compound, case, functional, remark, ¹⁷O quadrupolar coupling constant C_Q [MHz], η (EFG)
amorphous InGaZnO4, "O atom (bonded to 2 In and 1 Ga; 3.91 Å from the defect) at interstitial H (charge -1; as H on metal; nearest metals In at 1.9 Å, In at 2.0 Å, Zn at 3.3 Å, Zn at 3.3 Å and Ga at 3.3 Å)", DFT (r2SCAN), such values missed their lab check; a learned potential made the glass; usually not the lowest form at this charge, -5.01, 0.80